First-principles data

We ran PBEsol on MgCdO2 (space group Pmmn, No. 59) (remark: without LO-TO splitting) and found that its ω_max(Γ) is 497 cm-1.
We ran r2SCAN+SOC on Ti2MoGe2Si4 (space group C222) and found that its mean atomic volume is 14.3 Å³ per atom.
When V3Al (space group Cmmm, No. 65) is calculated with HSE06, the density of states within about 0.4 eV of the Fermi energy is 0.829 states/eV per atom.
When a neutral Se-on-Te antisite (site 3 of 6) in Mo4SSeTe6 (space group Cm) (24-atom cell, from the pure elements) is calculated with PET-OMat-S (machine-learned potential) (remark: doubtful: it includes the strain energy of another functional's geometry), the formation enthalpy is -0.64 eV.